Computed values

Q: What does the RPA on two polymorphs give for zircon-type ScVO₄?
A: The random-phase approximation (RPA) correction to the energy with respect to the initial structure is 0.0 meV/atom and the RPA relative energy (starting structure as zero) is 0.0 meV/atom.

Task: estimate the HSE result for ScAl(OH)₂F₄ (space group Imma).
Answer: magnetization M 0.0 μ_B/atom

Task: estimate the r²SCAN result for W7Si3 (space group P4/nmm).
Answer: volume per atom 15 A^3/atom

Q: What does r2SCAN+U give for LiMnCrO₄ (space group P3₁21)?
A: The ΔE_f is -2.2 eV per atom.

Task: estimate the G0W0 from r2SCAN, before the exciton result for CaSnO₃ (space group R3̄).
Answer: one-shot GW bandgap before subtracting the exciton binding energy 5.53 eV

Task: estimate the DD-r2SCANH with spin-orbit coupling result for BiGaO3 (space group R3c).
Answer: theoretical bandgap 4.4 eV

Task: estimate the r2SCAN+U result for LaCoInO₅ (space group R3).
Answer: theoretical bandgap 1.0 eV

Task: estimate the HSE result for BaCaCl4F16 (space group I-4).
Answer: theoretical E_g^dir 5.29 eV

Task: estimate the r2SCAN+D4 result for ScOBr(0001) surface (space group R3̄m).
Answer: surface energy per unit area 0.1 J m-2

Task: estimate the r2SCAN+rVV10 result for InAlHfO5 (space group P2/m).
Answer: ΔE_f -3.0 eV per atom

Task: estimate the r2SCAN+U result for Cu₂NiWO₅ (space group C2/m) (remark: the magnetic order is undecided).
Answer: magnetization M 0.0 μ_B/atom

Task: estimate the r²SCAN result for NaMn₃CrSe₅ (space group Ama2).
Answer: volumetric mass density 5.26 g/cm3, formation energy ΔE_cp relative to the most competing phases 59 meV/atom and cohesive energy (E_coh) 3.64 eV per atom

Task: estimate the r²SCAN result for Mn5Al2Si3 (space group P21).
Answer: ΔE_f -0.3 eV per atom

Task: estimate the r²SCAN result for CeMnNi₄ (space group F4̄3m).
Answer: shear elastic modulus 63 GPa and Young's modulus of elasticity 166 GPa

Q: What does r2SCAN+rVV10 give for Y₃O₃TeCl (space group P4/nmm)?
A: The ΔE_f is -3.4 eV per atom.

Task: estimate the r²SCAN result for Co₂Ru₅ (space group Cmcm).
Answer: volume per atom 13 A^3/atom

Q: What does r²SCAN give for Ca₃SiSe₅ (space group Pbcm)?
A: The theoretical E_g^dir is 1.16 eV.

Task: estimate the r²SCAN result for the (010) surface of Ag3VO4 (space group Pmn21).
Answer: surface energy per unit area 0.3 J m-2

Q: What does r²SCAN give for SrLaIn₄ (space group Imm2)?
A: The volumetric mass density is 6.52 g/cm3, the formation energy ΔE_cp relative to the most competing phases is 40 meV/atom, the cohesive energy (E_coh) is 3.16 eV per atom and the density of states at the Fermi level is 0.53 per eV per atom.

Task: estimate the r²SCAN result for ZrTiCr₂Ge₂ (space group I4mm).
Answer: largest site-resolved magnetic moment 2.98 Bohr magnetons, μ_0M 0.00 T, absolute value of the spin polarization at E_F 0.00 % and energy change from FM to the most stable non-FM ordering -396 meV per magnetic atom

Q: What does r2SCAN+rVV10 give for Bi2GeS5 (space group C2/c)?
A: The ΔE_f is -0.4 eV per atom.

Q: What does r²SCAN give for LiCa2NiN2 (space group P42/mnm)?
A: The incompressibility is 83 GPa.

Task: estimate the r2SCAN+rVV10 result for PNO₄ (space group P2₁).
Answer: ΔE_f -1.3 eV per atom

Q: What does diffusion Monte Carlo on cohesion (with LDA's fixed nodes) give for BaAl₂I₈ (space group P4̄n2)?
A: The E_coh (DMC) is 2.95 eV per atom.